First-principles data

With dielectric-dependent r2SCAN hybrid on r2SCAN geometries, we obtain for the In vacancy at the In core of the Lomer edge dislocation in InP [F-43m] (Burgers vector 1/2⟨110⟩, line along ⟨110⟩, glide plane (001), core structure: 5/7 ring, one defect per 16.7 Å of line) (remark: the same calculation in r2SCAN missed its lab check in Si; may be much too strong, as the cell's other dislocations add to the shear; includes the potential of a charged line, which depends on the cell; the crystal between the cell's cores is strongly sheared; a neighbour fills the vacancy at the core or in the bulk) a binding energy to the dislocation (positive if they attract, charge +1) of 2.38 eV.
With HSE06 ΔSCF on r2SCAN geometries, we obtain for a hydrogen interstitial defect adjacent to a phosphorus atom occupying a silicon lattice site in hafnium silicate [I4_1/amd] (charge -2, atom: O with 1 P at 1.60 Å and 2 Hf at 2.16 to 2.34 Å, 1.6 Å from the defect) (remark: such values missed their lab check) a core-level O 1s binding-energy shift (relative to the perfect crystal) of -0.31 eV.